{"compound": "PdSn2", "space_group": "I41/acd", "system": "(104) surface", "method": "r2SCAN", "vacuum work function [eV]": 4.40}
{"compound": "(210) Sc2WAl3 surface", "space_group": "P4_332, No. 212", "method": "r2SCAN", "vacuum work function [eV]": 3.98}
{"compound": "CsAg2Cd4", "space_group": "I4/mcm", "method": "r2SCAN+rVV10", "shear modulus [GPa]": 14, "E-modulus [GPa]": 39}
{"compound": "WAl12", "space_group": "P3, No. 143", "method": "r2SCAN", "net spin moment [μ_B/atom]": 0.00}
{"compound": "B19 TiAu", "space_group": "Pmma, No. 51", "method": "r2SCAN", "ΔHf [eV atom⁻¹]": -0.48}
{"compound": "Mg2Hf5N8", "space_group": "C2/m, No. 12", "method": "r2SCAN", "net spin moment [μ_B/atom]": 0.00}
{"compound": "Hg(NO3)I", "space_group": "Pnma, No. 62", "method": "r2SCAN+D4", "shear modulus [GPa]": 5, "E-modulus [GPa]": 12}
{"compound": "Na2V(PO4)2", "space_group": "P-3", "method": "r2SCAN+U", "D_calc [g cm⁻³]": 2.88, "formation energy ΔEcp relative to the most competing phases [meV per atom]": 36}
{"compound": "CoPtP", "space_group": "Pnma", "method": "r2SCAN", "D_calc [g cm⁻³]": 12.37, "E_coh per atom [eV atom⁻¹]": 4.99, "Fermi-level density of states [per eV per atom]": 0.24}
{"compound": "TiB4", "space_group": "P6/mmm, No. 191", "method": "r2SCAN", "atomic volume [Å³ per atom]": 7.8}
{"compound": "rock-salt LuN", "experiment": "density = 11.6 g/cm³ (cubic, 298 K)", "method": "r2SCAN", "D_calc [g cm⁻³]": 11.81, "E_coh per atom [eV atom⁻¹]": 6.63}
{"compound": "GdSc15O24", "space_group": "R-3, No. 148", "method": "a learned potential, Reuss's bound at 300 K, on a structure that the potential relaxed and DFT didn't", "Reuss bulk modulus at 300 K from a machine-learning interatomic potential [GPa]": 177.2}
{"compound": "PbZnO2", "space_group": "P6_3mc, No. 186", "method": "r2SCAN", "atomic volume [Å³ per atom]": 17.9}
{"compound": "ordered NiGe0.5Si1.5", "space_group": "P4/nmm, No. 129", "method": "r2SCAN", "D_calc [g cm⁻³]": 5.59, "formation energy ΔEcp relative to the most competing phases [meV per atom]": 49, "E_coh per atom [eV atom⁻¹]": 4.82, "Fermi-level density of states [per eV per atom]": 0.32}
{"compound": "Pa2CuAu3", "space_group": "Fmmm, No. 69", "method": "r2SCAN", "computed energy gap [eV]": 0.00}
{"compound": "NaCl-type BaO", "method": "r2SCAN+rVV10", "atomic volume [Å³ per atom]": 21.0}